First-principles data

decomposition of chemisorbed or physisorbed CH<sub>2</sub>C to surface-bound CHC and H on Al/Ni-terminated NiAl(110) by r2SCAN+rVV10//rev-vdW-DF2 (remark: not checked against measurements) => reaction energy with each species adsorbed separately 0.01 eV
H-covered Si(111) with one adatom bound to each topmost Si, etch step (*Si)3SiH + I(g) → (*Si)3Si• + HI(g) (I• taking H), 1.15 nm² surface cell by HSE06-D3(BJ)//r2SCAN+rVV10 with a CCSD(T) cluster correction (remark: not checked against measurements; the product is barely a minimum; without the halogen atom's spin-orbit coupling) => reaction energy before product desorption (relative to isolated reactants) -0.05 eV
Cp ligand loss from Al(N(CH<sub>3</sub>)<sub>2</sub>)(Cp)* to give Al(N(CH<sub>3</sub>)<sub>2</sub>)* and adsorbed Cp on Al/Rh-terminated RhAl(110) by rev-vdW-DF2 (remark: this method puts whole depositions too far uphill) => reaction energy with each species adsorbed separately -0.19 eV
amorphous SiOCN with 11 at.% H (Si<sub>40</sub>O<sub>40</sub>N<sub>18</sub>C<sub>10</sub>H<sub>14</sub> model), reaction Si-C + H2O → Si-OH + H-C of one molecule with one Si-C bond, on average for 3 bonds taken as representative by r2SCAN+rVV10 (remark: this method missed its lab check on reaction energies; the glass is a bond-switching model) => product-state energy with the free molecule plus empty glass as the zero of energy (negative = more stable) -0.16 eV
β-Si<sub>3</sub>N<sub>4</sub>(0001) with 6.0 OH/nm² and 6.0 NH/nm², reaction C4H12NOSi* + H* → C4H13NOSi at a full inhibitor layer of bis(dimethylamino)dimethylsilane (bound by SiMe2(NMe2)2 + H* → SiC4H12N* + C2H7N; 2.0 per nm²), 1.50 nm² supercell by rev-vdW-DF2//r2SCAN+rVV10 (remark: r2SCAN+rVV10 missed its lab check on layers' densities and losses; the product isn't quite the equation's; the slab has a lower form) => energy change of reaction, with the gaseous product released from the surface 4.13 eV
decomposition of Zn(C<sub>2</sub>H<sub>5</sub>)* to Zn* + C<sub>2</sub>H<sub>5</sub>* over Co(0001) by r2SCAN+rVV10//rev-vdW-DF2 (remark: this method puts whole depositions too far uphill) => reaction energy with each species adsorbed separately -0.12 eV
hydrogenated amorphous silicon (a-Si:H) containing 10% hydrogen (H<sub>12</sub>Si<sub>108</sub> supercell), reaction Si-Si + NH3 → Si-NH2 + H-Si of one molecule with one Si-Si bond, at one 2.45 Å bond picked for a low product, with the attacked Si bonded to 1 H and 3 Si, and the leaving Si to 4 Si at angles of 109°, 119° and 122° to the bond by r2SCAN+rVV10 (remark: this method missed its lab check on reaction energies; a learned potential made the glass; some cells of the glass have a lower form; the energy may include a settling of the glass) => product-state energy with the free molecule plus empty glass as the zero of energy (negative = more stable) -1.67 eV
reaction cyclo[CH(SiCl)CHCHCHCH]* → cyclo[CH(Si)CHCHCHCH]* + Cl* on Si-terminated C49-TiSi2(021) (axes a < c < b) by RPBE//rev-vdW-DF2 (remark: not checked against measurements) => reaction energy with each species adsorbed separately -0.44 eV